Q: What does r2SCAN give for Na5Pr4Ge4O16F in I-4 (remark: signs depend on the cell's orientation)?
A: The NLO coefficient d31 is -0.38 pm/V and the NLO coefficient d14 is 0.04 pm/V.

Q: What does r2SCAN give for SrCaTeSe in R3m (remark: signs depend on the cell's orientation)?
A: The NLO coefficient d33 is -0.21 pm/V, the NLO coefficient d31 is 0.16 pm/V and the NLO coefficient d22 is -0.07 pm/V.